Calculated properties

SiO$_{2}$ in a low-density amorphous state, one Kr atom, single-cell bottleneck in a ring containing 8 silicon and 8 oxygen atoms, center-to-nearest-atom distance 2.72 Å in the pristine glass, closest approach 2.95 Å between Kr and O, evaluated at the transition state / r²SCAN+rVV10 (remark: the glass is a bond-switching model) / Bader charge on Kr 0.01 e / largest shift in position of a host atom 0.23 Å / E$_{strain}$ (glass) 0.11 eV
porous methylated silica glass (SiCOH) containing two CH3 groups per three Si (modeled by Si$_{27}$C$_{18}$O$_{45}$H$_{54}$), one Kr atom, at the TS, bottleneck of one cell, d(center–nearest atom) = 2.69 Å in the unperturbed host, guest–host d$_{min}$ = 2.78 Å for Kr···H / r²SCAN+rVV10 (remark: the glass is a bond-switching model) / Bader charge on Kr 0.01 e / largest shift in position of a host atom 0.26 Å / E$_{strain}$ (glass) 0.03 eV